Calculated properties

crystal & space group & functional & theoretical band gap [eV] \\
\hline
monoclinic BiZnVO$_{5}$ & P2$_{1}$/c & DFT-r2SCAN & 3.28 \\